DFT results

With r²SCAN, we obtain for MgGa5 (C2/m) a states at the Fermi level per eV per atom of its element (Ga 4s) of 0.095 and a states at the Fermi level per eV per atom of its element (Ga 4p) of 0.28.
Calculations on MgRh2In (Fm-3m) with r²SCAN yield a states at the Fermi level per eV per atom of its element (Rh 4d) of 0.46, a states at the Fermi level per eV per atom of its element (In 5s) of 0.042 and a states at the Fermi level per eV per atom of its element (In 5p) of 0.19.
Calculations on La5Sn2Si2 (Cmce) with r²SCAN yield a states at the Fermi level per eV per atom of its element (La 5d) of 0.46, a states at the Fermi level per eV per atom of its element (La 4f) of 0.036, a states at the Fermi level per eV per atom of its element (Sn 5s) of 0.006, a states at the Fermi level per eV per atom of its element (Sn 5p) of 0.12 and a states at the Fermi level per eV per atom of its element (Si 3p) of 0.065.
With r²SCAN, we obtain for ordered PdGe0.5Si0.5 (P21/m) a states at the Fermi level per eV per atom of its element (Pd 4d) of 0.16, a states at the Fermi level per eV per atom of its element (Ge 4s) of 0.070, a states at the Fermi level per eV per atom of its element (Ge 4p) of 0.25 and a states at the Fermi level per eV per atom of its element (Si 3p) of 0.24.
Calculations on WMo2 (Cmcm) with r²SCAN yield a states at the Fermi level per eV per atom of its element (W 5d) of 0.42 and a states at the Fermi level per eV per atom of its element (Mo 4d) of 0.48.
Calculations on Y6Ni2Al (Immm) with r²SCAN yield a states at the Fermi level per eV per atom of its element (Y 4d) of 0.92, a states at the Fermi level per eV per atom of its element (Ni 3d) of 0.41 and a states at the Fermi level per eV per atom of its element (Al 3p) of 0.27.
Calculations on YCu2Sn (P63/mmc) with r²SCAN yield a states at the Fermi level per eV per atom of its element (Y 4d) of 0.81, a states at the Fermi level per eV per atom of its element (Cu 3d) of 0.13, a states at the Fermi level per eV per atom of its element (Sn 5s) of 0.016 and a states at the Fermi level per eV per atom of its element (Sn 5p) of 0.55.
With r²SCAN, we obtain for Ni3RuSi2 (Pmc21) a states at the Fermi level per eV per atom of its element (Ni 3d) of 0.34, a states at the Fermi level per eV per atom of its element (Ru 4d) of 0.63 and a states at the Fermi level per eV per atom of its element (Si 3p) of 0.15.
With r²SCAN, we obtain for ScRuIrGa (Pmmm) a states at the Fermi level per eV per atom of its element (Sc 3d) of 0.21, a states at the Fermi level per eV per atom of its element (Ru 4d) of 0.52, a states at the Fermi level per eV per atom of its element (Ir 5d) of 0.39, a states at the Fermi level per eV per atom of its element (Ga 4s) of 0.020 and a states at the Fermi level per eV per atom of its element (Ga 4p) of 0.18.
Calculations on La2Rh3Ir3B4 (P2/m) with r²SCAN yield a states at the Fermi level per eV per atom of its element (La 5d) of 0.26, a states at the Fermi level per eV per atom of its element (La 4f) of 0.072, a states at the Fermi level per eV per atom of its element (Rh 4d) of 0.44, a states at the Fermi level per eV per atom of its element (Ir 5d) of 0.47 and a states at the Fermi level per eV per atom of its element (B 2p) of 0.24.
With r²SCAN, we obtain for Mg8ZnGa2 (Immm) a states at the Fermi level per eV per atom of its element (Zn 3d) of 0.006, a states at the Fermi level per eV per atom of its element (Ga 4s) of 0.049 and a states at the Fermi level per eV per atom of its element (Ga 4p) of 0.45.
Calculations on V10Ga6N (P-31m) with r²SCAN yield a states at the Fermi level per eV per atom of its element (V 3d) of 0.66, a states at the Fermi level per eV per atom of its element (Ga 4s) of 0.006, a states at the Fermi level per eV per atom of its element (Ga 4p) of 0.070 and a states at the Fermi level per eV per atom of its element (N 2p) of 0.018.
Calculations on In3Te (Imm2) with r²SCAN+rVV10 yield a states at the Fermi level per eV per atom of its element (In 5s) of 0.11, a states at the Fermi level per eV per atom of its element (In 5p) of 0.22, a states at the Fermi level per eV per atom of its element (Te 5s) of 0.019 and a states at the Fermi level per eV per atom of its element (Te 5p) of 0.22.
Calculations on TiSnSe2 (R-3m) with r²SCAN yield a states at the Fermi level per eV per atom of its element (Ti 3d) of 1.15, a states at the Fermi level per eV per atom of its element (Sn 5s) of 0.067, a states at the Fermi level per eV per atom of its element (Sn 5p) of 0.42 and a states at the Fermi level per eV per atom of its element (Se 4p) of 0.089.
Calculations on Mg2MoIr5B2 (P4/mbm) with r²SCAN yield a states at the Fermi level per eV per atom of its element (Mo 4d) of 0.68, a states at the Fermi level per eV per atom of its element (Ir 5d) of 0.19 and a states at the Fermi level per eV per atom of its element (B 2p) of 0.079.
Calculations on YPtGeSi (Cmcm) with r²SCAN yield a states at the Fermi level per eV per atom of its element (Y 4d) of 0.39, a states at the Fermi level per eV per atom of its element (Pt 5d) of 0.14, a states at the Fermi level per eV per atom of its element (Ge 4s) of 0.029, a states at the Fermi level per eV per atom of its element (Ge 4p) of 0.20 and a states at the Fermi level per eV per atom of its element (Si 3p) of 0.15.
Calculations on Mg6Pt2In (Immm) with r²SCAN yield a states at the Fermi level per eV per atom of its element (Pt 5d) of 0.17, a states at the Fermi level per eV per atom of its element (In 5s) of 0.067 and a states at the Fermi level per eV per atom of its element (In 5p) of 0.66.
With r²SCAN, we obtain for Y4Pt5Cu (C2/m) a states at the Fermi level per eV per atom of its element (Y 4d) of 0.49, a states at the Fermi level per eV per atom of its element (Pt 5d) of 0.13 and a states at the Fermi level per eV per atom of its element (Cu 3d) of 0.13.
With r²SCAN, we obtain for Rh2Ga3 (I4/mmm) a states at the Fermi level per eV per atom of its element (Rh 4d) of 0.96, a states at the Fermi level per eV per atom of its element (Ga 4s) of 0.065 and a states at the Fermi level per eV per atom of its element (Ga 4p) of 0.24.
With r²SCAN, we obtain for La2Co2Zn (C2/c) a states at the Fermi level per eV per atom of its element (La 5d) of 0.53, a states at the Fermi level per eV per atom of its element (La 4f) of 0.061, a states at the Fermi level per eV per atom of its element (Co 3d) of 0.57 and a states at the Fermi level per eV per atom of its element (Zn 3d) of 0.008.
With r²SCAN, we obtain for Ba3Ru2OsO9 (R-3m) a states at the Fermi level per eV per atom of its element (Ba 5d) of 0.038, a states at the Fermi level per eV per atom of its element (Ru 4d) of 0.55, a states at the Fermi level per eV per atom of its element (Os 5d) of 0.73 and a states at the Fermi level per eV per atom of its element (O 2p) of 0.099.
With r²SCAN+rVV10, we obtain for Y4Sb2AsS (P2/m) a states at the Fermi level per eV per atom of its element (Y 4d) of 0.37, a states at the Fermi level per eV per atom of its element (Sb 5s) of 0.002, a states at the Fermi level per eV per atom of its element (Sb 5p) of 0.089, a states at the Fermi level per eV per atom of its element (As 4s) of 0.003, a states at the Fermi level per eV per atom of its element (As 4p) of 0.062 and a states at the Fermi level per eV per atom of its element (S 3p) of 0.043.
Calculations on CeFe2P2 (I4/mmm) with r²SCAN yield a states at the Fermi level per eV per atom of its element (Ce 5d) of 0.20, a states at the Fermi level per eV per atom of its element (Ce 4f) of 1.25, a states at the Fermi level per eV per atom of its element (Fe 3d) of 0.39 and a states at the Fermi level per eV per atom of its element (P 3p) of 0.13.
With r²SCAN, we obtain for CaScRh (P4/nmm) a states at the Fermi level per eV per atom of its element (Ca 3d) of 0.24, a states at the Fermi level per eV per atom of its element (Sc 3d) of 0.44 and a states at the Fermi level per eV per atom of its element (Rh 4d) of 0.21.
Calculations on lead manganite (PbMnO3) (P2/c) with r²SCAN+U+rVV10 yield a states at the Fermi level per eV per atom of its element (Pb 6s) of 0.048, a states at the Fermi level per eV per atom of its element (Pb 6p) of 0.039, a states at the Fermi level per eV per atom of its element (Mn 3d) of 0.14 and a states at the Fermi level per eV per atom of its element (O 2p) of 0.092.
Calculations on CrMnRh4Ga2 (P4/mmm) with r²SCAN yield a states at the Fermi level per eV per atom of its element (Cr 3d) of 0.77, a states at the Fermi level per eV per atom of its element (Mn 3d) of 0.14, a states at the Fermi level per eV per atom of its element (Rh 4d) of 0.47, a states at the Fermi level per eV per atom of its element (Ga 4s) of 0.010 and a states at the Fermi level per eV per atom of its element (Ga 4p) of 0.090.
Calculations on Ca2Pd3AgAl4 (P-4m2) with r²SCAN yield a states at the Fermi level per eV per atom of its element (Ca 3d) of 0.46, a states at the Fermi level per eV per atom of its element (Pd 4d) of 0.20, a states at the Fermi level per eV per atom of its element (Ag 4d) of 0.069 and a states at the Fermi level per eV per atom of its element (Al 3p) of 0.60.
With r²SCAN, we obtain for bcc palladium a states at the Fermi level per eV per atom of its element (Pd 4d) of 1.14.
With r²SCAN, we obtain for ZrCuAgAl (F-43m) a states at the Fermi level per eV per atom of its element (Zr 4d) of 0.73, a states at the Fermi level per eV per atom of its element (Cu 3d) of 0.073, a states at the Fermi level per eV per atom of its element (Ag 4d) of 0.061 and a states at the Fermi level per eV per atom of its element (Al 3p) of 0.20.
With r²SCAN, we obtain for ScMg2Pd2Zn (Pmc21) a states at the Fermi level per eV per atom of its element (Sc 3d) of 1.09, a states at the Fermi level per eV per atom of its element (Pd 4d) of 0.12 and a states at the Fermi level per eV per atom of its element (Zn 3d) of 0.009.
Calculations on K3Ba2CeO6 (C2/m) with r²SCAN yield a states at the Fermi level per eV per atom of its element (Ba 5d) of 0.074, a states at the Fermi level per eV per atom of its element (Ce 5d) of 0.028, a states at the Fermi level per eV per atom of its element (Ce 4f) of 0.45 and a states at the Fermi level per eV per atom of its element (O 2p) of 1.55.
Calculations on Hf8Ti2FeSb5 (I422) with r²SCAN yield a states at the Fermi level per eV per atom of its element (Hf 5d) of 0.69, a states at the Fermi level per eV per atom of its element (Ti 3d) of 1.38, a states at the Fermi level per eV per atom of its element (Fe 3d) of 1.05, a states at the Fermi level per eV per atom of its element (Sb 5s) of 0.011 and a states at the Fermi level per eV per atom of its element (Sb 5p) of 0.080.